First-principles data

compound; system; theory; remark; Ru 3d5/2 chemical shift referenced to the substrate's own Ru 3d5/2 line [eV]
bare (110) face of RuAl; "surface Ru atom (bonded to H, 6 Al and 4 Ru, and to C of the adsorbate; 0.1 Å above the adsorbate-free surface's top heavy atom) beside intact adsorbed CoCp2, coverage 1.00 per nm²"; PBEsol ΔSCF on r2SCAN+rVV10 geometries; "its lab check passed, but had no case like this; partly dissociated, with a bond stretched by over 18%; may be in another magnetic state; at best metastable, as a reacted form is lower"; 0.20